1. the reaction SiH3SiH2SiH2* → SiH3SiH2* + SiH2* on Ni/Si-terminated NiSi(010) (axes b < a < c): optB88-vdW//rev-vdW-DF2 (remark: not checked against measurements; an adsorbate has partly split) reaction energy (each species adsorbed separately) -0.57 eV
2. amorphous 5:1:6 indium-gallium-zinc oxide, O atom (bonded to 2 In and 2 Zn; 3.25 Å from the defect) at an O vacancy (charge +2; the missing O was bonded to 4 Zn; nearest metals Zn at 2.0 Å, Zn at 2.1 Å, Zn at 2.1 Å, Zn at 2.3 Å and Ga at 3.3 Å): LAK on r²SCAN geometries (remark: such values missed their lab check; a learned potential made the glass) quadrupole coupling C_Q of ¹⁷O 0.93 MHz
3. In2O3 (amorphous), reaction In-O + H2S → In-SH + H-O of one molecule with one In-O bond, for one 2.1 Å bond chosen as representative, with 5 O around the In under attack and 4 In around the leaving O, at 99°, 106° and 126° to the bond: PBE0-D3(BJ) on r²SCAN+rVV10 geometries (remark: the same calculation in r2SCAN+rVV10 missed its lab check on reaction energies; a learned potential made the glass; other bonds change too; the search is unsure in glasses with a metal; includes a lasting rearrangement of the glass) reaction energy (from the free gas and the empty glass, negative if favourable) 2.34 eV
4. ordered Hf0.5Zr0.5O2 in Pc, #7, La on the Hf site complexed with an O monovacancy, polar orthorhombic phase, Hf and Zr in alternate (001) planes, charge +2, spin 1/2, on the O site with 2 Hf and 1 Zr at a mean 2.11 Å, about C1 symmetry, nucleus: Hf with 7 O at 2.01 to 2.24 Å, 2.2 Å from the atom with the most spin: DD-PBE0 on HSE06 geometries (remark: the defect's images may have set the spin's place; the isotropic part lacks core polarization) isotropic ¹⁷⁷Hf hyperfine coupling a -21.3 MHz, axial ¹⁷⁷Hf hyperfine coupling b (A∥ = a + 2b) -0.76 MHz